HSE06 predicts that Rb3PuBr7 (space group Cm) has a calculated E_gap of 1.77 eV.